Calculated properties

The reaction AlI2* + F* → Al vacancy + AlFI2(g) at a top Al atom (originally bonded to 6 F) on α-AlF3(01-12) at its sixfold site (1.92 nm² cell) was studied in HSE06-D3(BJ)//r2SCAN+rVV10 (remark: not checked against measurements; a state may be metastable), where its energy to desorb the etch product equals 4.53 eV.